ωB97X-D3(BJ) predicts that gaseous TaFCl (name: chlorofluorotantalum) (remark: a ground state's spin is unsure) has a Ta-F distance of 1.883 Å, a Ta-Cl distance of 2.309 Å and a Cl-Ta-F angle of 174 degrees.